Simulation summary

Within ωB97M-V/SMD//B3LYP-D4, the third transition state in the aqueous cleavage of the Zr-O bond of Zr(OH)3-OZr(OH)3 (a cluster model of ZrO2) by H2SO4 (3 further explicit waters, etchant at 1 mol/L, its parts already together, a path on which the metal first binds the new group; at this point: H transfer) is found to have a Wiberg bond index of the Zr–O bond to the leaving group of 0.28, a q_IAO(central Zr) of 1.72 e and a partial charge on the leaving oxygen from intrinsic atomic orbital analysis of -0.77 e.